the reaction Ru(PhEt)* + O* → Ru* + cyclo[C(CH2CH3)CH(O)CHCHCHCH]* on Ru(10-15), PhEt: ethylbenzene by RPBE//rev-vdW-DF2 (remark: this method puts whole depositions too far uphill) => ΔE$_r$ (each adsorbed species calculated separately) 1.86 eV
the reaction MoO(OH)* → MoO* + OH* on Mo(110) by optB88-vdW//rev-vdW-DF2 (remark: this method puts whole depositions too far uphill) => ΔE$_r$ (each adsorbed species calculated separately) 0.16 eV